DFT results

tetragonal Al₂SiS in I4̄2d, #122 / DFT-PBEsol / elastic modulus C13 52.48 GPa / elastic modulus C33 103.0 GPa / elastic modulus C44 42.71 GPa / isotropic Poisson ratio (VRH) 0.293 / aggregate compressional wave velocity V_P 7.168 km/s / polycrystalline transverse sound velocity 3.879 km/s
tetragonal Ag₅Al in P4/mmm, #123, +1.5% [100] uniaxial strain, lateral dimensions fixed / DFT-HSE06 (remark: without LO-TO splitting) / highest-frequency Γ mode without LO–TO splitting 222 cm-1
hexagonal Ba₃B₂Ti₃O₁₂ in P6̄2m, #189, (0001) plane strained biaxially by +0.8% / DFT-PBEsol / minimum optical phonon frequency ω_min at the Γ point (imaginary modes negative) -73.82 cm-1 / ⟨ε_∞⟩ 5.034 / long-wavelength index of refraction (isotropic average) 2.244 / optical anisotropy Δn (n_e − n_o) 0.183
orthorhombic Ba₄SeTe₃ in Cmmm, #65, using the Pb₄SeTe₃ cell parameters / DFT-PBEsol / mean NN distance 3.144 Å / mean Ba-site bond distance (CN = 6) 3.181 Å
tetragonal SrMgZnIn₂ in I4̄m2, #119 / DFT-r2SCAN / ab-plane electron-phonon resistivity at room temperature 20.49 μΩ-cm / phonon-limited resistivity along the c axis at room temperature 16.75 μΩ-cm / total EPC strength λ 0.469 / electronic MFP λ_e (T = 300 K) 8.224 nm
rhombohedral Mg₃BeS₂Se₂ in R3m, #160 / DFT-PBEsol / bulk modulus B 57 GPa
monoclinic PbMgZn₂Se₂Te₂ in Cm, #8, using the PbZn₂CdSe₂Te₂ cell parameters / PET-OMat-S (machine-learned potential) (remark: doubtful: this method may have relaxed the cell to another structure than the given one) / minimum optical phonon frequency ω_min at the Γ point (imaginary modes negative) 28.70 cm-1
trigonal Li₃YSb₂ in P3̄m1, #164 / DFT-r2SCAN / heat of formation -1.0 eV/atom
eta-Ti₃N₂ / DFT-PBEsol / V/N 11 Å^3/atom
hexagonal TiNiCuAl in P6̄m2, #187 / SevenNet-l3i5 (machine-learned potential) / bulk modulus B 133 GPa
CaF2-type PtGa₂, -1% strain applied along the [001] axis / rVV10 / DOS within ~0.2 eV of E_F 0.467 states/eV per atom / ⟨v_F⟩ 8.731 10⁵ m/s / E_strained − E_unstrained 0.192 meV/atom / σ_uniaxial (tensile > 0) -0.326 GPa
Zr2SiAsTe2 in P-4m2 / HSE06+D3(BJ) / calculated band gap E_g 0.0 eV